First-principles data

SnGeCr2Te6, sheet | DFT (PBE) | highest spin moment of any atom 2.988 Bohr magnetons